Computed values

At the optB88-vdW//rev-vdW-DF2 level, cyclo[C(C(CH2)(CH3))CHCHC(CH3)(O)CHCH](ads) + O(ads) → cyclo[C(C(CH)(CH3))CHCHC(CH3)(O)CHCH](ads) + OH(ads) on Ru(10-11) (remark: the same calculation in rev-vdW-DF2 missed its lab check) shows an energy barrier measured from the isolated adsorbed reactants of 1.62 eV.